DFT results

Calculations on ordered AuGaSe1.5Te0.5 (space group C2, monoclinic) with r²SCAN+D3(BJ) yield a calculated VBM–CBM gap of 0.51 eV.
Calculations on BaBi2OSr3 (space group Immm, orthorhombic) with r2SCAN meta-GGA yield a calculated VBM–CBM gap of 1.17 eV.
With r2SCAN meta-GGA, we obtain for CuIn2 (space group Fm-3m) a calculated VBM–CBM gap of 0.00 eV.
With BEEF-vdW, we obtain for CdGeRu3Si (space group I4/mmm, tetragonal) (in the Ru3ZnSiGe lattice) a calculated VBM–CBM gap of 0.00 eV.
Calculations on HfNbRu4Ti2 (space group P4/mmm, tetragonal) with DFT (PBEsol) yield a calculated VBM–CBM gap of 0.00 eV.
Calculations on anatase HfO2 (space group I41/amd) (+2% uniaxial strain along [001]) with HSE06 hybrid DFT yield a calculated VBM–CBM gap of 6.21 eV. As measured, HfO2 (phase not stated) has a band gap of 5.6 eV (approximate, gate dielectric).
With r2SCAN meta-GGA, we obtain for OSrTeZn (space group Cmc21, orthorhombic) a calculated VBM–CBM gap of 2.41 eV.
With optB86b-vdW, we obtain for IrPt5 (space group P2/m, monoclinic) a calculated VBM–CBM gap of 0.00 eV.